Computed values

Hf2VC3 (I4/mmm), (110) surface, 6.7 Å film
functional: HSE06 hybrid DFT
work function: 3.6 eV

Cu3W2Mo2YO12 (C2/m, No. 12)
functional: GGA-PBEsol
remark: doubtful: differences from other cells or methods may come from unequal k-meshes, smearings or other settings
maximum spin magnetic moment on a single atom: 0.264 μB